{"formula": "InGaZnO4 with an amorphous structure", "case": "Zn atom (bonded to 5 O; 3.68 Å from the defect) at interstitial H (charge -1; as H on metal; nearest metals In at 1.9 Å, In at 2.2 Å, Ga at 2.6 Å, Ga at 2.6 Å and Zn at 2.8 Å)", "xc": "LAK on r2SCAN geometries", "remark": "such values missed their lab check; a learned potential made the glass; usually not the lowest form at this charge", "nuclear quadrupole coupling constant C_Q of ⁶⁷Zn [MHz]": 43.6}
{"formula": "amorphous oxide of In and Zn in the atomic ratio 1:1", "case": "Zn atom (bonded to 4 O at 1.93 to 2.06 Å), pristine structure from quench run 3", "xc": "LAK on r2SCAN geometries", "remark": "such values missed their lab check; a learned potential made the glass", "nuclear quadrupole coupling constant C_Q of ⁶⁷Zn [MHz]": -15.2}
{"formula": "amorphous oxide of In and Zn in the atomic ratio 1:5", "case": "Zn atom (bonded to 4 O; 3.31 Å from the defect) at an O vacancy (charge 0; the missing O was bonded to 1 In and 4 Zn; nearest metals Zn at 1.7 Å, Zn at 1.7 Å, In at 2.3 Å, Zn at 2.3 Å and Zn at 2.4 Å)", "xc": "HSE06 on r2SCAN geometries", "remark": "such values missed their lab check; a learned potential made the glass; it may ionize in a larger cell", "nuclear quadrupole coupling constant C_Q of ⁶⁷Zn [MHz]": 9.8}
{"formula": "amorphous In-Zn oxide (In:Zn = 1:3)", "case": "Zn atom (bonded to 4 O; 3.88 Å from the defect) (the higher in coupling of 2 such) at an O vacancy (charge 0; the missing O was bonded to 1 In and 3 Zn; nearest metals Zn at 1.4 Å, Zn at 1.8 Å, In at 2.0 Å, Zn at 2.5 Å and Zn at 3.1 Å)", "xc": "DFT-r2SCAN", "remark": "such values missed their lab check; a learned potential made the glass; the structure isn't a minimum in HSE06", "nuclear quadrupole coupling constant C_Q of ⁶⁷Zn [MHz]": 12.8, "electric field gradient asymmetry parameter": 0.42}
{"formula": "amorphous In-Ga-Zn oxide (In:Ga:Zn = 1:1:4)", "case": "Zn atom (neighbours O at 1.95, 1.96 and 2.00 Å; H at 1.58 Å; nearest metal Zn at 2.81 Å; 1.58 Å from the defect) at an O vacancy holding one H (charge -1; as H on metal; the missing O was bonded to 4 Zn; nearest metals Zn at 1.5 Å, Zn at 1.7 Å, In at 2.1 Å, Zn at 2.7 Å and Zn at 3.3 Å)", "xc": "DFT-r2SCAN", "remark": "such values missed their lab check; a learned potential made the glass; it may ionize in a larger cell; metals trap two of the electrons, and in HSE06 such forms are almost never as stable as charge +1; the sign means little, as η is near 1", "nuclear quadrupole coupling constant C_Q of ⁶⁷Zn [MHz]": 14.2, "electric field gradient asymmetry parameter": 0.98}
{"formula": "amorphous Ga-Zn oxide (Ga:Zn = 2:1)", "case": "Zn atom (bonded to 4 O; 2.55 Å from the defect) at interstitial H (charge -1; as a hydroxyl; nearest metals Zn at 2.6 Å, Zn at 2.6 Å, Zn at 2.6 Å, Zn at 2.7 Å and Zn at 2.7 Å)", "xc": "DFT-r2SCAN", "remark": "such values missed their lab check; a learned potential made the glass; metals trap two of the electrons, and in HSE06 such forms are almost never as stable as charge +1; includes a lasting rearrangement of the glass", "nuclear quadrupole coupling constant C_Q of ⁶⁷Zn [MHz]": -21.5, "electric field gradient asymmetry parameter": 0.64}
{"formula": "amorphous oxide of Ga and Zn in the atomic ratio 1:2", "case": "Zn atom (bonded to 4 O at 1.94 to 2.05 Å), pristine structure from quench run 1", "xc": "LAK on r2SCAN geometries", "remark": "such values missed their lab check; a learned potential made the glass", "nuclear quadrupole coupling constant C_Q of ⁶⁷Zn [MHz]": -14.0}
{"formula": "non-crystalline In–Ga–Zn oxide with [In]:[Ga]:[Zn] = 5:1:3", "case": "Zn atom (bonded to 4 O; 3.89 Å from the defect) at an O vacancy (charge 0; the missing O was bonded to 2 In, 1 Ga and 1 Zn; nearest metals In at 1.6 Å, In at 2.0 Å, Zn at 2.5 Å, Ga at 2.8 Å and Zn at 3.6 Å)", "xc": "HSE06 on r2SCAN geometries", "remark": "such values missed their lab check; a learned potential made the glass", "nuclear quadrupole coupling constant C_Q of ⁶⁷Zn [MHz]": 16.6}
{"formula": "amorphous In-Ga-Zn oxide (In:Ga:Zn = 1:1:2)", "case": "Zn atom (bonded to 4 O at 1.90 to 2.04 Å), defect-free, quenched sample 2", "xc": "r2SCAN with semicore states", "remark": "such values missed their lab check; a learned potential made the glass; the sign means little, as η is near 1", "nuclear quadrupole coupling constant C_Q of ⁶⁷Zn [MHz]": 17.7}
{"formula": "non-crystalline In–Ga–Zn oxide with [In]:[Ga]:[Zn] = 5:1:6", "case": "Zn atom (bonded to 4 O at 1.94 to 2.07 Å), pristine structure from quench run 3", "xc": "DFT-r2SCAN", "remark": "such values missed their lab check; a learned potential made the glass", "nuclear quadrupole coupling constant C_Q of ⁶⁷Zn [MHz]": 15.4, "electric field gradient asymmetry parameter": 0.59}
{"formula": "non-crystalline In–Ga–Zn oxide with [In]:[Ga]:[Zn] = 2:1:1", "case": "Zn atom (bonded to 4 O; to 5 O without the defect; 3.49 Å from the defect) at interstitial H (charge -1; as H on metal; nearest metals Zn at 1.6 Å, In at 2.1 Å, Ga at 2.7 Å, Zn at 2.8 Å and In at 3.2 Å)", "xc": "LAK on r2SCAN geometries", "remark": "such values missed their lab check; a learned potential made the glass; usually not the lowest form at this charge", "nuclear quadrupole coupling constant C_Q of ⁶⁷Zn [MHz]": -19.4}
{"formula": "amorphous In-Ga-Zn oxide (In:Ga:Zn = 2:2:1)", "case": "Zn atom (bonded to 4 O at 1.86 to 2.19 Å), defect-free, quenched sample 1", "xc": "LAK on r2SCAN geometries", "remark": "such values missed their lab check; a learned potential made the glass", "nuclear quadrupole coupling constant C_Q of ⁶⁷Zn [MHz]": 38.4}
{"formula": "non-crystalline In–Ga–Zn oxide with [In]:[Ga]:[Zn] = 10:1:1", "case": "Zn atom (bonded to 4 O; 3.66 Å from the defect) at interstitial H (charge +1; as a hydroxyl; nearest metals Zn at 2.2 Å, In at 2.5 Å, In at 2.6 Å, In at 2.7 Å and In at 2.9 Å)", "xc": "LAK on r2SCAN geometries", "remark": "such values missed their lab check; a learned potential made the glass", "nuclear quadrupole coupling constant C_Q of ⁶⁷Zn [MHz]": -21.8}
{"formula": "amorphous oxide of Ga and Zn in the atomic ratio 1:1", "case": "Zn atom (with a share of the trapped electrons; neighbours O at 1.94, 2.08 and 2.14 Å; nearest metal Zn at 2.49 Å; 3.65 Å from the defect) at interstitial H (charge -1; as a hydroxyl; nearest metals Zn at 2.5 Å, Ga at 2.6 Å, Zn at 2.6 Å, Zn at 2.6 Å and Zn at 2.6 Å)", "xc": "HSE06 on r2SCAN geometries", "remark": "such values missed their lab check; a learned potential made the glass; it may ionize in a larger cell; metals trap two of the electrons, and in HSE06 such forms are almost never as stable as charge +1; includes a lasting rearrangement of the glass", "nuclear quadrupole coupling constant C_Q of ⁶⁷Zn [MHz]": -21.0, "electric field gradient asymmetry parameter": 0.68}
{"formula": "amorphous oxide of Ga and Zn in the atomic ratio 1:5", "case": "Zn atom (bonded to 3 O; 3.89 Å from the defect) at an O vacancy holding one H (charge +1; as H on metal; the missing O was bonded to 4 Zn; nearest metals Zn at 1.7 Å, Zn at 2.1 Å, Zn at 2.8 Å, Zn at 3.2 Å and Zn at 3.6 Å)", "xc": "DFT-r2SCAN", "remark": "such values missed their lab check; a learned potential made the glass; includes a lasting rearrangement of the glass", "nuclear quadrupole coupling constant C_Q of ⁶⁷Zn [MHz]": 51.0, "electric field gradient asymmetry parameter": 0.28}
{"formula": "amorphous oxide of In and Zn in the atomic ratio 2:1", "case": "Zn atom (bonded to 4 O; 2.60 Å from the defect) at interstitial H (charge -1; as a hydroxyl; nearest metals Zn at 2.6 Å, In at 2.7 Å, In at 2.8 Å, Zn at 2.9 Å and In at 3.1 Å)", "xc": "DFT-r2SCAN", "remark": "such values missed their lab check; a learned potential made the glass; it may ionize in a larger cell; metals trap two of the electrons, and in HSE06 such forms are almost never as stable as charge +1", "nuclear quadrupole coupling constant C_Q of ⁶⁷Zn [MHz]": 31.0, "electric field gradient asymmetry parameter": 0.87}
{"formula": "amorphous In-Ga-Zn oxide (In:Ga:Zn = 2:3:1)", "case": "Zn atom (bonded to 4 O; to 5 O without the defect; 2.54 Å from the defect) at interstitial H (charge -1; as a hydroxyl; nearest metals Zn at 2.5 Å, Ga at 2.6 Å, In at 2.8 Å, In at 2.9 Å and In at 3.0 Å)", "xc": "LAK on r2SCAN geometries", "remark": "such values missed their lab check; a learned potential made the glass; metals trap two of the electrons, and in HSE06 such forms are almost never as stable as charge +1; includes a lasting rearrangement of the glass; the sign means little, as η is near 1", "nuclear quadrupole coupling constant C_Q of ⁶⁷Zn [MHz]": 22.5}
{"formula": "non-crystalline In–Ga–Zn oxide with [In]:[Ga]:[Zn] = 4:2:3", "case": "Zn atom (bonded to 4 O at 1.90 to 2.00 Å), pristine structure from quench run 1", "xc": "LAK on r2SCAN geometries", "remark": "such values missed their lab check; a learned potential made the glass", "nuclear quadrupole coupling constant C_Q of ⁶⁷Zn [MHz]": 26.2}